Simulation summary

Q: What does r2SCAN-D4/SMD//B3LYP-D4 give for aqueous acid attack by H$_{3}$O⁺ on cluster-modeled SiO$_{2}$ (Si(OSiH$_{3}$)(OH)$_{2}$-OSiH$_{3}$) with hydrolytic Si-O bond rupture (3 additional explicit water molecules, 1 M etchant, associative mechanism) (remark: this method missed its lab check; probably too high, as the hydronium must stay beside the bond)?
A: The Gibbs energy change ΔG for forming the prereaction complex from the separated reactants at 25 °C is 26.4 kJ/mol, the Gibbs energy of activation Δ‡G for TS1 measured from the isolated reactants (formation of the Si-O bond, 25 °C) is 80.6 kJ/mol, the G(first intermediate, adduct) − G(separated reactants) at 25 °C is 78.0 kJ/mol, the relative Gibbs energy of TS2 (hydrogen transfer, 25 °C, separated reactants as zero) is 82.5 kJ/mol, the relative free energy at 25 °C of the adduct formed as the second intermediate, with the sum of the isolated reactants set to zero is 78.5 kJ/mol and the ΔG(isolated reactants → TS3) at 25 °C with Si-O bond breaking and H transfer in TS3 is 79.9 kJ/mol.

Q: What does r2SCAN-D4/SMD//B3LYP-D4 give for Si–Si bond cleavage in the SiGe cluster model SiH$_{2}$(OH)-Si(GeH$_{3}$)$_{3}$ by F⁻ in aqueous solution (3 additional explicit water molecules, 1 M etchant, associative mechanism) (remark: this method missed its lab check)?
A: The Gibbs energy change ΔG for forming the prereaction complex from the separated reactants at 25 °C is 22.3 kJ/mol, the Gibbs energy of activation Δ‡G for TS1 measured from the isolated reactants (formation of the Si-F bond, 25 °C) is 37.9 kJ/mol, the G(first intermediate, adduct) − G(separated reactants) at 25 °C is 31.9 kJ/mol, the ΔG(separated reactants → Int2) at 25 °C, with the bond cleaved and a new substituent on the central atom is 18.4 kJ/mol, the G$_{rel}$ of the 3rd TS (H transfer, T = 25 °C, zero at separated reactants) is 16.4 kJ/mol and the free energy of the product complex with respect to the isolated reactants at 25 °C is -48.4 kJ/mol.

Q: What does LC-ωPBE-D3(BJ)/SMD//B3LYP-D4 give for the aqueous cleavage of the Si-O bond of Si(OH)3-OCH3 (a cluster model of deposited SiO2) by HF (3 further explicit waters, etchant at 1 mol/L, associative path) (remark: this method missed its lab check)?
A: The Gibbs energy change ΔG for forming the prereaction complex from the separated reactants at 25 °C is 15.4 kJ/mol, the Gibbs energy of activation Δ‡G for TS1 measured from the isolated reactants (formation of the Si-F bond, 25 °C) is 68.1 kJ/mol, the G(first intermediate, adduct) − G(separated reactants) at 25 °C is 39.5 kJ/mol, the ΔG‡ of TS2 (2 H transfers) measured from the separated reactants at 25 °C is 45.2 kJ/mol, the relative free energy at 25 °C of the adduct formed as the second intermediate, with the sum of the isolated reactants set to zero is 21.7 kJ/mol and the Gibbs free energy change from the isolated reactants to transition state 3 (silicon–oxygen bond scission) at 25 °C is 26.4 kJ/mol.

Task: estimate the DLPNO-CCSD(T)/CBS//B3LYP-D4 plus ωB97M-V/SMD solvation result for OH⁻ attack on a WO$_{2}$(OH)-OWO$_{2}$OH cluster representing WO$_{3}$ with W–O bond rupture in aqueous medium (hydrolysis in 1 M etchant with 3 extra explicit solvent waters) (remark: this method missed its lab check; includes the metal's uptake of water; the metal may hold too few waters; forms with a further bridge, which can be much lower, were left out).
Answer: Gibbs energy change ΔG for forming the prereaction complex from the separated reactants at 25 °C -117.5 kJ/mol, ΔG‡ (W–O cleavage, 25 °C, vs. separated reactants) -57.4 kJ/mol and free energy of the product complex with respect to the isolated reactants at 25 °C -67.1 kJ/mol